First-principles data

r²SCAN+rVV10//rev-vdW-DF2 predicts that the surface reaction H2O2(ads) → 2 OH(ads) on Rh(111) with 1.9 preadsorbed Cp ligands per nm² (1.57 nm² cell) (remark: the same calculation in rev-vdW-DF2 missed its lab check on clean surfaces' barriers; any barrier to entering the layer is left out; the slab's lower magnetic state isn't used) has a TS energy vs. gas-phase reactant of -0.78 eV.